Task: estimate the PBEsol result for ordered Cs0.25Rb0.75Cl2 [Cm].
Answer: Cl-site bond distance averaged over the first neighbor shell 2.454 Å

Task: estimate the rVV10 result for KSnClI2 [P2_1/m].
Answer: Cl-site bond distance averaged over the first neighbor shell 2.565 Å